interstitial H in amorphous In-Sn-Zn-O with an In:Sn:Zn atomic ratio of 1:1:1, N = 150 atoms, sample 6; HSE06 (relaxed in HSE06) + transition-state theory with r2SCAN prefactors (remark: a learned potential made the glass; the activation energy is too high, to judge by measurements on In-Ga-Zn oxides); activation energy of the defect's diffusivity (charge +1, 100 to 400 °C): 1.39 eV; log10 of the diffusivity's Arrhenius prefactor in cm²/s (charge +1, 100 to 400 °C): -1.1
interstitial H in amorphous In-Sn-Zn-O with an In:Sn:Zn atomic ratio of 4:1:1, N = 150 atoms, sample 3; r2SCAN + transition-state theory (remark: a learned potential made the glass; the activation energy is too high, to judge by measurements on In-Ga-Zn oxides); activation energy of the defect's diffusivity (charge +1, 100 to 400 °C): 1.09 eV; log10 of the diffusivity's Arrhenius prefactor in cm²/s (charge +1, 100 to 400 °C): -1.2
interstitial H in amorphous In-Ga oxide (In:Ga = 2:1), 180-atom sample no. 3; r2SCAN + transition-state theory (remark: a learned potential made the glass; the activation energy is too high, to judge by measurements); activation energy of the defect's diffusivity (charge +1, 100 to 400 °C): 1.23 eV; log10 of the diffusivity's Arrhenius prefactor in cm²/s (charge +1, 100 to 400 °C): -1.3
hydrogen interstitial defect in a-In-Mg-O, In/Mg = 5/1, N = 145 atoms, sample 3; HSE06 + transition-state theory with r2SCAN prefactors (remark: a learned potential made the glass; the activation energy is too high, to judge by measurements on In-Ga-Zn oxides); activation energy of the defect's diffusivity (charge +1, 100 to 400 °C): 1.28 eV; log10 of the diffusivity's Arrhenius prefactor in cm²/s (charge +1, 100 to 400 °C): -1.3